lanthanum magnesium hydride LaMgH₅ [Cmcm, orthorhombic] | r²SCAN | electrons per atom (filled shells, La 5d): 2.0 | band centre from the valence band top (filled shells, La 5d): -2.80 eV | electrons per atom (filled shells, La 4f): 0.2 | band centre from the valence band top (filled shells, La 4f): -1.24 eV | electrons per atom (filled shells, H 1s): 1.3 | band centre from the valence band top (filled shells, H 1s): -2.69 eV
intermetallic TaRu₂Pt [P4/mmm, tetragonal] | r²SCAN | electrons per atom (filled shells, Ta 5d): 3.8 | band centre from the Fermi level (filled shells, Ta 5d): -3.13 eV | electrons per atom (filled shells, Ru 4d): 7.3 | band centre from the Fermi level (filled shells, Ru 4d): -2.58 eV | electrons per atom (filled shells, Pt 5d): 8.7 | band centre from the Fermi level (filled shells, Pt 5d): -4.25 eV
lacunar spinel GaTi₄S₈ | r²SCAN | electrons per atom (filled shells, Ga 4s): 1.0 | band centre from the Fermi level (filled shells, Ga 4s): -9.02 eV | electrons per atom (filled shells, Ga 4p): 1.6 | electrons per atom (filled shells, Ti 3d): 2.7 | band centre from the Fermi level (filled shells, Ti 3d): -3.15 eV | electrons per atom (filled shells, S 3p): 4.6
SnSiTe₃ [C2/m, monoclinic] | r²SCAN+rVV10 | electrons per atom (filled shells, Te 5p): 4.2 | band centre from the valence band top (filled shells, Te 5p): -2.88 eV